Simulation summary

r2SCAN+rVV10 run on amorphous Si3N4 with 4.3 NH2 and 4.3 NH per nm², etch step (*N)SiF3 + HF(g) + HF(g) → *NH + HF(g) + SiF4(g) (HF breaking the last Si-N back bond, with a second HF as the proton's relay; once the site has reacted with 2 HF), one Si at the site coordinated before the step to F at 1.58, 1.58 and 1.58 Å and N at 1.67 Å, 1.16 nm² simulation cell (remark: a proton is already shared or passed in the adsorbed state; one patch of a glass that a learned potential made; one site of one small amorphous model; the surface is metastable, as it has a lower form) finished: ΔZPE for co-adsorbing both reactant molecules prior to reaction = 0.16 eV
r2SCAN+rVV10 run on amorphous SiO2 with 1.4 × 10¹⁴ free OH groups/cm², etch step (*O)SiF3 + HF(g) + NH3(g) → *OH + NH3(g) + SiF4(g) (HF breaking the last Si-O back bond, with NH3 as the proton's relay; once the site has reacted with 2 HF), Si center with bond distances of 1.56, 1.57 and 1.58 Å to F and 1.59 Å to O before reaction, 1.59 Å bond cleaved, 1.45 nm² simulation cell (remark: one patch of a glass that a learned potential made; one site of one small amorphous model; the surface is metastable, as it has a lower form) finished: ΔZPE for co-adsorption of both molecules prior to reaction = 0.15 eV, ZPE contribution to the overall reaction energy (reactants and products both separated) = 0.06 eV
r2SCAN+rVV10 run on GaN(0001), with three Cl for every four top Ga atoms, etch step *GaCl2 + *N + HF(g) + H2O(g) → *GaCl2-F + *N-H + H2O(g), where F is shared with Ga (HF splitting its H-F bond over GaCl2 and N, with H2O as the proton's relay), 1.05 nm² cell (remark: other bonds change too; the polar slab has an unscreened field) finished: ΔZPE for co-adsorbing both reactant molecules prior to reaction = 0.17 eV